At the r2SCAN+D4 level, pilsenite (Bi4Te3) in R-3m shows a K0 of 34 GPa.

At the r²SCAN level, MgTiTaCuAl4 in Pmm2 shows a K0 of 117 GPa.

According to r2SCAN+rVV10, TlAl2As3 in Cc has a K0 of 67 GPa.

At the r2SCAN+U level, bismuth iron garnet in R3c shows a K0 of 147 GPa.